Computed values

1. Sb3Te2S (#164): r2SCAN+rVV10 formation energy -0.15 eV/atom
2. AlSbO4 (#33): r2SCAN+rVV10 formation energy -2.36 eV/atom
3. SrSnF4 (#54): r2SCAN+rVV10 formation energy -3.37 eV/atom
4. CsLuSi4Te10 (#82): DFT-r2SCAN formation energy -0.41 eV/atom
5. Ge3As4O12 (#220): DFT-r2SCAN formation energy -1.48 eV/atom
6. Na2ZnZrSe4 (#8): r2SCAN+rVV10 formation energy -1.29 eV/atom
7. Dy2O3 (Ia-3): SCAN formation energy -3.91 eV/atom [observed: formation enthalpy = -446 kcal/mol (298 K)]
8. NaTbMgZr2B5 (#164): r2SCAN+rVV10 formation energy -0.73 eV/atom
9. CsNi4Rh4Zn2As4 (#123): r2SCAN+rVV10 formation energy -0.39 eV/atom
10. MgZn2Cl6 (#59): r2SCAN+rVV10 formation energy -1.65 eV/atom
11. Na3Si2B6 (#164): DFT-r2SCAN formation energy -0.11 eV/atom
12. Zr5In7Ga5Sn3 (#87): DFT-r2SCAN formation energy -0.32 eV/atom
13. LiIn5Se8 (#51): r2SCAN+rVV10 formation energy -0.78 eV/atom
14. PtIr6Sb6Te4S6 (#1): r2SCAN+rVV10 formation energy -0.48 eV/atom
15. Ca2Cu6Pt7AuO24 (#2): DFT-HSE06 formation energy -0.73 eV/atom
16. Ni4V9O27 (#2): r2SCAN+U formation energy -2.07 eV/atom